DFT results

hydroxylated (-111) surface of monoclinic ZrO2 with 4.5 bridging OH groups per nm², Cl atom (bonded to Zr of the surface; accepting an H bond from O) of reacted HfCp2Cl2 (split into C10H10ClHf (on O) and Cl (on Zr)), at a coverage of 0.75/nm² by r2SCAN on r2SCAN+rVV10 geometries (remark: other products may be lower) => Q_Bader of Cl (ground state) -0.74 e, atoms-in-molecules (AIM) charge on Cl with the core vacancy present and its charge counted 0.02 e, screening electrons gained by the adsorbate with the core hole (Bader count, which overstates charge transfer) 0.18
an extra Cl atom in amorphous Ti42C17N41, in one cell, at the most stable site, with nearby atoms Ti 2.58, Ti 2.86, Ti 2.87, N 2.95, Ti 3.05, Ti 3.17 Å away by DFT (r2SCAN) (remark: a most stable site has a host atom moved to another place, and a lower one may have been missed; a learned potential made the glass) => QTAIM charge on Cl -0.77 e, approx. partial volume V_Cl 0.1 Å^3, maximum host-atom displacement d_max (found for carbon) 2.20 angstrom
bare Pd(111), Cl atom (bonded to 3 Pd of the surface; one of 2 alike) of reacted Si2Cl6 (split into Cl3Si (on Pd), 2 × Cl (on Pd) and ClSi (on Pd)), coverage 0.95 per nm² by r2SCAN on r2SCAN+rVV10 geometries (remark: other products may be lower) => Q_Bader of Cl (ground state) -0.39 e, atoms-in-molecules (AIM) charge on Cl with the core vacancy present and its charge counted 0.01 e, screening electrons gained by the adsorbate with the core hole (Bader count, which overstates charge transfer) 0.70
hydroxylated wurtzite ZnO(0001) (5.6 bridging OH/nm²), Cl atom (bonded to Hf) of intact adsorbed HfCl4, at a coverage of 0.92/nm² by r2SCAN on r2SCAN+rVV10 geometries (remark: the slab has an unscreened polarization field; a bond of the surface opens) => Q_Bader of Cl (ground state) -0.62 e, atoms-in-molecules (AIM) charge on Cl with the core vacancy present and its charge counted 0.11 e, screening electrons gained by the adsorbate with the core hole (Bader count, which overstates charge transfer) 0.22